r2SCAN+rVV10 run on C5H11N (P21/c) finished: avg. Bader charge (C) = 0.16 e, avg. Bader charge (H) = 0.03 e, avg. Bader charge (N) = -1.13 e
r2SCAN run on Ni2RuZn (P4/mmm) finished: avg. Bader charge (Ni) = -0.09 e, avg. Bader charge (Ru) = -0.02 e, avg. Bader charge (Zn) = 0.21 e
r2SCAN run on Sr2InSn2 (C2/m) finished: avg. Bader charge (Sr) = 1.34 e, avg. Bader charge (In) = -0.32 e, avg. Bader charge (Sn) = -1.18 e
r2SCAN run on CuAlSnS4 (Imma) finished: avg. Bader charge (Cu) = 0.59 e, avg. Bader charge (Al) = 2.35 e, avg. Bader charge (Sn) = 1.69 e, avg. Bader charge (S) = -1.16 e
r2SCAN run on BaCa2In6O12 (P-6) finished: avg. Bader charge (Ba) = 1.56 e, avg. Bader charge (Ca) = 1.58 e, avg. Bader charge (In) = 1.91 e, avg. Bader charge (O) = -1.35 e
r2SCAN run on Au1 Pd1 Sn1 Y1 (No. 216) finished: avg. Bader charge (Y) = 1.75 e, avg. Bader charge (Pd) = -0.84 e, avg. Bader charge (Au) = -1.07 e, avg. Bader charge (Sn) = 0.17 e
r2SCAN run on Ir3 Si4 Sr2 Zn1 (No. 115) finished: avg. Bader charge (Sr) = 1.37 e, avg. Bader charge (Ir) = -1.79 e, avg. Bader charge (Zn) = 0.18 e, avg. Bader charge (Si) = 0.61 e
r2SCAN run on Ga2 Mg2 Zn1 (No. 38) finished: avg. Bader charge (Mg) = 1.54 e, avg. Bader charge (Zn) = -0.77 e, avg. Bader charge (Ga) = -1.16 e
r2SCAN run on Sr2MgPt (Cmcm) finished: avg. Bader charge (Sr) = 1.20 e, avg. Bader charge (Mg) = 0.33 e, avg. Bader charge (Pt) = -2.72 e
r2SCAN run on Ba8RhPdAg2 (P2/m) finished: avg. Bader charge (Ba) = 0.87 e, avg. Bader charge (Rh) = -2.02 e, avg. Bader charge (Pd) = -1.79 e, avg. Bader charge (Ag) = -1.57 e
r2SCAN run on Ag1 F6 O2 S1 Sb1 (No. 14) finished: avg. Bader charge (Ag) = 0.88 e, avg. Bader charge (Sb) = 3.39 e, avg. Bader charge (S) = 2.51 e, avg. Bader charge (O) = -1.24 e, avg. Bader charge (F) = -0.72 e
r2SCAN+U+rVV10 run on Co5 Mg1 Mn1 O12 (No. 1) finished: avg. Bader charge (Mg) = 1.77 e, avg. Bader charge (Co) = 1.60 e, avg. Bader charge (Mn) = 1.99 e, avg. Bader charge (O) = -0.98 e
r2SCAN run on Ca1 Ge2 Mn1 Rh1 (No. 119) finished: avg. Bader charge (Ca) = 1.40 e, avg. Bader charge (Mn) = 0.59 e, avg. Bader charge (Rh) = -0.80 e, avg. Bader charge (Ge) = -0.60 e
r2SCAN+rVV10 run on ordered CsAgSe0.5S0.5 (No. 11) finished: avg. Bader charge (Cs) = 0.80 e, avg. Bader charge (Ag) = 0.13 e, avg. Bader charge (Se) = -0.89 e, avg. Bader charge (S) = -0.98 e
r2SCAN run on Al1 Ge1 (No. 44) finished: avg. Bader charge (Al) = 1.74 e, avg. Bader charge (Ge) = -1.74 e
r2SCAN run on Ba2 Pd3 Sr2 (No. 12) finished: avg. Bader charge (Ba) = 1.13 e, avg. Bader charge (Sr) = 1.17 e, avg. Bader charge (Pd) = -1.53 e